WC gives HgRb$_2$GeSe$_4$ [I$\bar{4}$2m, tetragonal] an E$_f$ of -0.69 eV per atom. hybrid DFT (HSE06) predicts that Sn$_8$GeSi [I$\bar{4}$, tetragonal] has an average volume per atom of 32.1 Å3/atom.